Computed values

Task: estimate the DD-RSH-CAM result for a Pt-on-Hf substitution (Pt_Hf) in 1T-HfS2 (P-3m1).
Answer: r_min(Pt–S), charge state q = 0 2.42 angstrom, Pt displacement from the ideal lattice site, charge state 0 0.00 angstrom, r_min(Pt–S), charge state q = -1 2.41 angstrom, Pt displacement from the ideal lattice site, charge state -1 0.00 angstrom, r_min(Pt–S), charge state q = -2 2.38 angstrom and Pt displacement from the ideal lattice site, charge state -2 0.06 angstrom

Q: What does r2SCAN+rVV10 give for a Pt-on-Sb substitution (Pt_Sb) in stibnite Sb2S3 (Pnma) (on the 4c site with 5 S neighbours at a mean 2.70 Å) (remark: this charge state isn't settled)?
A: The r_min(Pt–S), charge state q = +1 is 2.34 angstrom, the Pt displacement from the ideal lattice site, charge state +1 is 0.40 angstrom, the r_min(Pt–S), charge state q = 0 is 2.38 angstrom, the Pt displacement from the ideal lattice site, charge state 0 is 0.35 angstrom, the r_min(Pt–S), charge state q = -1 is 2.36 angstrom and the Pt displacement from the ideal lattice site, charge state -1 is 0.15 angstrom.